Calculated properties

DFT-HSE06 run on HgF2 (Fm-3m) finished: theoretical band gap = 2.9 eV